Simulation summary

B3LYP-D4/C-PCM with no outer waters gives aqueous [Bi(HO2)2(H2O2)(OH)] (distorted seesaw, singlet, ligand bound by 2 O and 1 OH, protonated at O ×3 and coordinated O; ligand, in any protonation state: peroxide) an O-H bond distance (most positive H) of 0.975 Å, a zero-point vibrational energy (ZPVE) of 193.5 kJ/mol and a coordination number of bismuth of 4. B3LYP-D4/C-PCM with no outer waters predicts that [Pb(C2H7NO)(H2O)4]²⁺ in aqueous solution (distorted pentagonal pyramidal, singlet, ligand bound by 1 alcohol OH and 1 amine N, protonated at coordinated alcohol O; ligand, in any protonation state: ethanolamine) has an O-H bond distance (most positive H) of 0.971 Å, a zero-point vibrational energy (ZPVE) of 511.4 kJ/mol and a coordination number of lead of 6. B3LYP-D4/C-PCM with no outer waters predicts that aqueous [Cu(NH3)2(OH)(H2O)2]⁺ (square pyramidal, doublet) has an O-H bond distance (most positive H) of 0.972 Å, a zero-point vibrational energy (ZPVE) of 360.2 kJ/mol and a coordination number of copper of 5. B3LYP-D4/C-PCM with no outer waters predicts that AsO2(H3SiO4)(OH)⁻ (aq) (tetrahedral, singlet, ligand bound by 1 O, protonated at O ×3; ligand, in any protonation state: silicate) has an O-H bond distance (most positive H) of 0.969 Å, a zero-point vibrational energy (ZPVE) of 177.0 kJ/mol and a coordination number of arsenic of 4. B3LYP-D4/C-PCM with no outer waters predicts that [Ga(C2H3O2)(H2O)5]²⁺ in aqueous solution (octahedral, singlet, ligand bound by 1 carboxyl O; ligand, in any protonation state: acetate) has an O-H bond distance (most positive H) of 0.973 Å, a zero-point vibrational energy (ZPVE) of 466.1 kJ/mol and a coordination number of gallium of 6. B3LYP-D4/C-PCM with no outer waters predicts that [Ga(C6H5O3)(H2O)4]²⁺ in aqueous solution (octahedral, singlet, ligand bound by 1 carbonyl O and 1 phenolic O; ligand, in any protonation state: maltolate) has an O-H bond distance (most positive H) of 0.974 Å, a zero-point vibrational energy (ZPVE) of 535.0 kJ/mol and a coordination number of gallium of 6. B3LYP-D4/C-PCM with no outer waters gives Ag(C2O4)(H2O)2⁻ (aq) (roughly tetrahedral, singlet, ligand bound by 2 carboxyl O; ligand, in any protonation state: oxalate) an O-H bond distance (most positive H) of 0.971 Å, a zero-point vibrational energy (ZPVE) of 186.4 kJ/mol and a coordination number of silver of 4. B3LYP-D4/C-PCM with no outer waters predicts that aqueous [VCl(OH)3(H2O)]⁻ (trigonal bipyramidal, triplet) has an O-H bond distance (most positive H) of 0.971 Å, a zero-point vibrational energy (ZPVE) of 168.8 kJ/mol and a coordination number of vanadium of 5. B3LYP-D4/C-PCM with no outer waters predicts that [HfCl(OH)3(H2O)2] dissolved in water (distorted octahedral singlet complex) has an O-H bond distance (most positive H) of 0.971 Å, a zero-point vibrational energy (ZPVE) of 222.0 kJ/mol and a coordination number of hafnium of 6. B3LYP-D4/C-PCM with no outer waters predicts that [Pd(C3H2O4)(H2O)2] dissolved in water (square planar, singlet, ligand bound by 2 carboxyl O; ligand, in any protonation state: malonate) has an O-H bond distance (most positive H) of 0.974 Å, a zero-point vibrational energy (ZPVE) of 277.1 kJ/mol and a coordination number of palladium of 4. B3LYP-D4/C-PCM with no outer waters predicts that [Sr(C2H6O7P2)(H2O)5] dissolved in water (square antiprismatic, singlet, ligand bound by 1 alcohol OH and 2 phosphoryl O, protonated at coordinated alcohol O and phosphoryl O ×2; ligand, in any protonation state: 1-hydroxyethane-1,1-diphosphonate) has an O-H bond distance (most positive H) of 0.972 Å, a zero-point vibrational energy (ZPVE) of 587.1 kJ/mol and a coordination number of strontium of 8. B3LYP-D4/C-PCM with no outer waters predicts that VF4(H2O)2⁻ (aq) (octahedral coordination, spin triplet) has an O-H bond distance (most positive H) of 0.971 Å, a zero-point vibrational energy (ZPVE) of 145.9 kJ/mol and a coordination number of vanadium of 6. B3LYP-D4/C-PCM with no outer waters gives aqueous [Pd(NH2OH)(OH)(H2O)2]⁺ (square planar, singlet, ligand bound by 1 amine N, protonated at O on N; ligand, in any protonation state: hydroxylamine) an O-H bond distance (most positive H) of 0.974 Å, a zero-point vibrational energy (ZPVE) of 281.7 kJ/mol and a coordination number of palladium of 4. B3LYP-D4/C-PCM with no outer waters predicts that [Ce(NH3)(H2O)8]³⁺ dissolved in water (tricapped trigonal prismatic, doublet) has an O-H bond distance (most positive H) of 0.971 Å, a zero-point vibrational energy (ZPVE) of 596.5 kJ/mol and a coordination number of cerium of 9. B3LYP-D4/C-PCM with no outer waters gives [Co(HO2)(H2O)5]²⁺ in aqueous solution (octahedral, quintet, ligand bound by 1 O, protonated at O; ligand, in any protonation state: peroxide) (remark: a ligand is largely a radical, so the oxidation state is only formal) an O-H bond distance (most positive H) of 0.973 Å, a zero-point vibrational energy (ZPVE) of 368.1 kJ/mol and a coordination number of cobalt of 6. B3LYP-D4/C-PCM with no outer waters predicts that aqueous [CrO3(OH)]⁻ (tetrahedral, singlet) has an O-H bond distance (most positive H) of 0.973 Å, a zero-point vibrational energy (ZPVE) of 59.5 kJ/mol and a coordination number of chromium of 4.